Computed values

r2SCAN+U predicts that Ca2Cu6Pt7AuO24 (P-1) (element: O) has a binding energy of the most easily removed O atom of 1.40 eV, a partial atomic volume of the most easily extracted oxygen atom of 3.4 Å^3 and a ΔM_tot of the cell on removal of one O atom of 0.00 Bohr magnetons.